## InGaZnO4 (amorphous, low density, 5.53 g/cm³), O atom (bonded to 2 In and 1 Ga; 3.70 Å from the defect) at an O vacancy (charge 0; the missing O was bonded to 2 In and 1 Ga; nearest metals In at 1.9 Å, In at 2.0 Å, Ga at 2.9 Å, Zn at 3.9 Å and Zn at 4.0 Å)
HSE06 on r2SCAN geometries results
remark: such values missed their lab check; a learned potential made the glass
¹⁷O quadrupolar coupling constant C_Q: 5.38 MHz